crystal; symmetry; case; experimental value; functional; remark; result
tetragonal HfIr; P4/mmm, tetragonal; -; -; WC; -; mean density of states in a window of roughly ±0.4 eV centred on EF 0.724 states/eV per atom
monoclinic ordered KAl0.5In0.5Sb; P2/m, monoclinic; m/n superlattice, m = 2, n = 2; -; DFT (PBEsol); doubtful: the gap is so narrow that the bands may be inverted; electron effective mass m* 0.16 m_e
CdBr2; -; sheet, two layers, turned 180°, Br over Br; -; HSE06@PBE; -; E_vac − E_CBM 3.73 eV
tetragonal ordered CdSi0.5Ge0.5N2; I-4, tetragonal; m/n superlattice, m = 3, n = 3; -; DFT (PBEsol); -; volume 12.4 Å3/atom
orthorhombic SrCuO2; -; -; -; WC; doubtful: it includes the strain energy of another functional's geometry; formation energy -1.92 eV per atom
orthorhombic Rh4CuAl3; Pmmm, orthorhombic; -; -; DFT-LDA; -; mean density of states in a window of roughly ±0.4 eV centred on EF 0.408 states/eV per atom
trigonal TiCrMo2C2N2; P-3m1, trigonal; m/n superlattice, m = 2, n = 2; -; r²SCAN-L; -; "mean density of states in a window of roughly ±0.4 eV centred on EF 0.392 states/eV per atom; electron spin polarization in an energy window around EF -4.90 %; maximum site-projected spin moment 0.548 μ_B"
tetragonal ordered CuAl0.5Ga0.5S2; I-4, tetragonal; m/n superlattice, m = 1, n = 1; -; PBEsol+D3(BJ); -; median optical excitation energy 5.276 eV
tetragonal SrCuGaN; P4/nmm, tetragonal; -; -; PBEsol+D3(BJ)-ATM; -; calculated energy band gap 0.00 eV
cubic Y3GaC; Pm-3m, cubic; -; -; PET-MAD-S 1.6 (machine-learned potential); -; formation energy -0.65 eV per atom
orthorhombic ZnSnAsP; I2_12_12_1, orthorhombic; m/n superlattice, m = 1, n = 1; -; DFT (PBEsol); -; reciprocal of the direction-averaged inverse hole effective mass 0.071 m_e
Ba2OTe; P4/nmm; -; -; HSE06 hybrid DFT; -; reciprocal of the direction-averaged inverse hole effective mass 0.552 m_e
tetragonal Os4Ga; I4/m, tetragonal; -; -; optPBE-vdW; -; formation energy 0.24 eV per atom
Ti3Sn; Pm-3m; -; -; RPA@r²SCAN; -; formation energy -0.32 eV per atom
monoclinic Fe3Co3Pt2; P2_1/m, monoclinic; m/n superlattice, m = 2, n = 2; -; WC; -; "mean density of states in a window of roughly ±0.4 eV centred on EF 1.170 states/eV per atom; electron spin polarization in an energy window around EF -23.90 %; maximum site-projected spin moment 2.503 μ_B"
orthorhombic ordered Cs0.5Rb1.5PtBi2; Amm2, orthorhombic; -; -; DFT (PBEsol); -; volume 37.0 Å3/atom
rhombohedral ordered Cd0.5Hg0.5CN2; R-3m, rhombohedral; m/n superlattice, m = 1, n = 1; -; r2SCAN meta-GGA; -; electron effective mass m* 0.65 m_e
orthorhombic ordered BaSe0.25S0.25Te0.5; Pmm2, orthorhombic; -; -; HSE06 hybrid DFT; -; "unit-cell edge length a 4.758 angstrom; b-axis length 6.826 angstrom; lattice parameter c 9.624 angstrom; density 4.864 g/cm³; average nearest-neighbor distance ⟨dNN⟩ 3.303 angstrom; average distance from Ba to its 6 nearest neighbors 3.395 angstrom"
orthorhombic LaAuCuGaSn; Pma2, orthorhombic; m/n superlattice, m = 2, n = 2; -; r2SCAN meta-GGA; -; calculated energy band gap 0.00 eV
Be4CoAl; F-43m; -; -; r2SCAN meta-GGA; -; "strong-absorption onset (α = 10 μm⁻¹) 0.948 eV; R at 589 nm 49.33 %; refractive index n (λ = 589 nm) 4.306; k at 589 nm 2.417; refractive index n (λ = 193 nm) 1.545; k at 193 nm 2.411"
MnNiAl2; P4/mmm; -; -; PBEsol+DMFT; -; "long-time d-shell moment in the paramagnet (maximum over sites) 2.177 μ_B; highest instantaneous on-site magnetic moment of the d electrons 2.701 μ_B"
trigonal Mg4NiPdAl2; P-3m1, trigonal; m/n superlattice, m = 2, n = 2; -; MACE-MPA-0 (machine-learned potential); -; formation energy -0.35 eV per atom
orthorhombic TaMoRu2Si2; Pmm2, orthorhombic; m/n superlattice, m = 2, n = 2; -; DFT (PBEsol); -; formation energy -0.48 eV per atom
tetragonal ZrNb2N; P4/nmm, tetragonal; -; -; HSE06 hybrid DFT; -; formation energy -0.90 eV per atom
Sc3InSe6; R3; -; -; PET-OMat-S (machine-learned potential); -; formation energy -1.35 eV per atom
tetragonal Ti4Fe3Ir; P4/mmm, tetragonal; -; -; DFT (PBEsol); -; "elastic constant C44 75.10 GPa; polycrystalline Poisson's ratio ν (Hill average) 0.328; speed of sound (longitudinal, polycrystalline) 6.076 km s⁻¹; aggregate shear-wave velocity VS 3.072 km s⁻¹; elastic Debye temperature θD 436.2 K"
LaPtAuZn2; P4/nmm; -; -; WC; -; mean density of states in a window of roughly ±0.4 eV centred on EF 0.583 states/eV per atom
orthorhombic CaCe3Se2S2; Cmmm, orthorhombic; m/n superlattice, m = 1, n = 1; -; DFT (PBEsol); -; volume 23.8 Å3/atom
hexagonal Ti2ON; P-62m, hexagonal; m/n superlattice, m = 1, n = 1; -; vdW-DF3-opt2; -; volume 10.4 Å3/atom
AgPtB; P-3m1; 4 + 4 superlattice; -; DFT (PBEsol); -; formation energy 0.24 eV per atom
NiAs-type barium oxide; -; -; BaO (Fm-3m): bulk modulus 68.5 GPa; DFT (PBEsol); -; compression modulus 76 GPa
orthorhombic Rb2CuP; Cmcm, orthorhombic; -; -; DFT (PBEsol); -; electron effective mass m* 0.41 m_e